First-principles data

## gas-phase dissociation ZnMeI⁺ → ZnI + CH3⁺
ωB97M-V//ωB97X-D3(BJ) results
remark: not checked against measurements
dissociation energy D_0: 3.55 eV

## intermetallic PdSn (Pnma, orthorhombic), structure optimized with r2SCAN, axes chosen so that c > a > b
r²SCAN+SOC + Boltzmann transport with a constant relaxation time results
remark: the same calculation in r2SCAN missed its lab check on Hall coefficients for a constant mean free path; a component's sign depends on the scattering that is assumed
ordinary low-field Hall coefficient R_H for B ∥ a at 295 K (negative for electrons): 0.011 ×10⁻¹⁰ m³/C
low-field Hall coefficient R_0 for H ∥ b at T = 295 K: -3.80 ×10⁻¹⁰ m³/C
low-field ordinary R_H (295 K, H ∥ c): 0.193 ×10⁻¹⁰ m³/C
directional mean of the ordinary Hall coefficient for ω_cτ ≪ 1 at 295 K (R_H < 0 for electrons): -1.20 ×10⁻¹⁰ m³/C